Calculated properties

Formula & System & Theory & Remark & Δ‡H at 298 K (doublet PES, referenced to separated reactants) [kJ/mol] \\
\hline
the gas-phase ligand exchange Cu(acac)2 + Zn(C2H5)2 → Cu(C2H5)(acac) + Zn(C2H5)(acac) & acac: acetylacetonate & ωB97M-V//ωB97X-D3(BJ) & not checked against measurements; the saddle lies below the separated products & -25.5 \\